ZrCl (space group R-3m) was studied in rev-vdW-DF2 (remark: its phonons are doubtful), where its maximum phonon frequency without non-analytical term correction (NAC) equals 317 1/cm, its zero-point vibrational energy equals 0.035 eV per atom and its molar vibrational entropy at 298 K (per mole of formula units) equals 61.3 J/(mol K).

cobalt iodide (space group C2/m, #12) was studied in rev-vdW-DF2 (remark: open d shells are described poorly without a U), where its maximum phonon frequency without non-analytical term correction (NAC) equals 196 1/cm, its zero-point vibrational energy equals 0.020 eV per atom and its molar vibrational entropy at 298 K (per mole of formula units) equals 134.4 J/(mol K).

Within rev-vdW-DF2, Ni5P4 (space group P63mc) is found to have a maximum phonon frequency without non-analytical term correction (NAC) of 471 1/cm, a zero-point vibrational energy of 0.046 eV per atom and a molar vibrational entropy at 298 K (per mole of formula units) of 220.5 J/(mol K).

Within rev-vdW-DF2, titanium tetrabromide (space group Pa3̄, #205) is found to have a maximum phonon frequency without non-analytical term correction (NAC) of 382 1/cm, a zero-point vibrational energy of 0.024 eV per atom and a molar vibrational entropy at 298 K (per mole of formula units) of 244.3 J/(mol K).

Within rev-vdW-DF2, niobium phosphide (space group I4₁md, #109) is found to have a maximum phonon frequency without non-analytical term correction (NAC) of 416 1/cm, a zero-point vibrational energy of 0.050 eV per atom and a molar vibrational entropy at 298 K (per mole of formula units) of 43.8 J/(mol K).

rock-salt TaC (space group Fm-3m) was studied in rev-vdW-DF2, where its maximum phonon frequency without non-analytical term correction (NAC) equals 671 1/cm, its zero-point vibrational energy equals 0.069 eV per atom and its molar vibrational entropy at 298 K (per mole of formula units) equals 42.6 J/(mol K).

Within rev-vdW-DF2, ScBr3 (space group R-3) (remark: has imaginary modes) is found to have a maximum phonon frequency without non-analytical term correction (NAC) of 291 1/cm, a zero-point vibrational energy of 0.024 eV per atom and a molar vibrational entropy at 298 K (per mole of formula units) of 167.0 J/(mol K).

Within rev-vdW-DF2, VO₃ (space group C2/m, #12) (remark: has imaginary modes; open d shells are described poorly without a U) is found to have a maximum phonon frequency without non-analytical term correction (NAC) of 1481 1/cm, a zero-point vibrational energy of 0.073 eV per atom and a molar vibrational entropy at 298 K (per mole of formula units) of 91.0 J/(mol K).